First-principles data

## Tl2O (R-3m)
rev-vdW-DF2 results
calculated smallest direct bandgap minus fundamental bandgap of an isolated layer: 0.00 eV
isolated-layer ionization energy IE (work function if metallic): 4.98 eV
vacuum level offset ΔE_vac between the two sides of an isolated layer: 0.00 eV
calculated Eg(monolayer) − Eg(bulk): 0.60 eV
net sheet magnetisation of a free-standing layer: 0 μB per nm²